First-principles data

We ran rev-vdW-DF2 on PbSb2Te4 in #166 (under biaxial strain of +4.5% in the (0001) plane, other dimensions fixed) and found that its computed energy band gap is 0.17 eV.